Calculated properties

Within rev-vdW-DF2, ReTaTe4 (space group Amm2) is found to have a spectral reflectance at 589 nm of 42.62 %, a real part of the complex refractive index at 589 nm of 4.273, a k (589 nm) of 1.408, a real part of the complex refractive index at 193 nm of 1.497 and a k (193 nm) of 2.039. Within PBEsol, pyrochlore Ir2Bi2O7 (+1.5% biaxial strain in the (111) plane) is found to have a spectral reflectance at 589 nm of 18.14 %, a real part of the complex refractive index at 589 nm of 2.413, a k (589 nm) of 0.377, a real part of the complex refractive index at 193 nm of 1.710 and a k (193 nm) of 1.628. MgAu2F8 (space group I422) was studied in B3PW91, where its spectral reflectance at 589 nm equals 6.327 %, its real part of the complex refractive index at 589 nm equals 1.672, its k (589 nm) equals 0.000, its real part of the complex refractive index at 193 nm equals 2.139 and its k (193 nm) equals 0.240. TeO2H2 (space group P4/mmm) was studied in rev-vdW-DF2, where its spectral reflectance at 589 nm equals 1.006 %, its real part of the complex refractive index at 589 nm equals 1.141, its k (589 nm) equals 0.162, its real part of the complex refractive index at 193 nm equals 1.190 and its k (193 nm) equals 0.492. Within LAK, YCaSe2 (space group R-3m) is found to have a spectral reflectance at 589 nm of 8.655 %, a real part of the complex refractive index at 589 nm of 1.093, a k (589 nm) of 0.637, a real part of the complex refractive index at 193 nm of 2.519 and a k (193 nm) of 1.639. A15 Nb3Si (space group Pm-3n) (+1.2% biaxial strain in the (111) plane) was studied in vdW-DF2, where its spectral reflectance at 589 nm equals 58.74 %, its real part of the complex refractive index at 589 nm equals 3.791, its k (589 nm) equals 3.715, its real part of the complex refractive index at 193 nm equals 1.934 and its k (193 nm) equals 2.788. InGeP (space group P6_3mc) was studied in r2SCAN, where its spectral reflectance at 589 nm equals 64.52 %, its real part of the complex refractive index at 589 nm equals 4.129, its k (589 nm) equals 4.499, its real part of the complex refractive index at 193 nm equals 0.684 and its k (193 nm) equals 2.460. GeZrO3 (space group P4mm) was studied in HSE06+BSE, where its spectral reflectance at 589 nm equals 18.71 % and its real part of the complex refractive index at 589 nm equals 2.525. Within SCAN, AgPd2PtMg4 (space group R-3m) is found to have a spectral reflectance at 589 nm of 69.13 %, a real part of the complex refractive index at 589 nm of 1.248, a k (589 nm) of 3.334, a real part of the complex refractive index at 193 nm of 1.005 and a k (193 nm) of 1.305. Within PBEsol, Al5FeCr4 (space group P4/mmm) is found to have a spectral reflectance at 589 nm of 52.12 %, a real part of the complex refractive index at 589 nm of 3.127, a k (589 nm) of 3.015, a real part of the complex refractive index at 193 nm of 2.701 and a k (193 nm) of 2.203. Within r2SCAN, RuHf7 (space group I4/mmm) is found to have a spectral reflectance at 589 nm of 57.06 %, a real part of the complex refractive index at 589 nm of 2.907, a k (589 nm) of 3.437, a real part of the complex refractive index at 193 nm of 1.449 and a k (193 nm) of 2.242. Within PBEsol, ordered In0.6Ga0.4As0.2Sb0.8 (space group Imm2) is found to have a spectral reflectance at 589 nm of 42.63 %, a real part of the complex refractive index at 589 nm of 3.931, a k (589 nm) of 1.758, a real part of the complex refractive index at 193 nm of 0.706 and a k (193 nm) of 2.125. AuAgCl4 (space group C2/m) (on the lattice of AgAuBr4) was studied in rev-vdW-DF2, where its spectral reflectance at 589 nm equals 19.47 %, its real part of the complex refractive index at 589 nm equals 2.566, its k (589 nm) equals 0.169, its real part of the complex refractive index at 193 nm equals 1.897 and its k (193 nm) equals 1.001. Al2NbW3N2 (space group P3m1) (on the lattice of Ti3NbAl2N2) was studied in PBEsol, where its spectral reflectance at 589 nm equals 54.82 %, its real part of the complex refractive index at 589 nm equals 2.489, its k (589 nm) equals 3.141, its real part of the complex refractive index at 193 nm equals 2.119 and its k (193 nm) equals 2.431. Within r2SCAN, Cu3BaO4 (space group Pm-3n) is found to have a spectral reflectance at 589 nm of 25.20 %, a real part of the complex refractive index at 589 nm of 1.919, a k (589 nm) of 1.320, a real part of the complex refractive index at 193 nm of 1.438 and a k (193 nm) of 0.939. Nb3In (space group P63/mmc) was studied in PBEsol, where its spectral reflectance at 589 nm equals 59.68 %, its real part of the complex refractive index at 589 nm equals 3.895, its k (589 nm) equals 3.831, its real part of the complex refractive index at 193 nm equals 1.420 and its k (193 nm) equals 2.372.